| crystal | space group | case | theory | computed E_g [eV] |
|---|---|---|---|---|
| WSrO4(110) surface | Cmc21, No. 36 | thickness t = 11.2 Å | HSE06 hybrid DFT | 4.69 |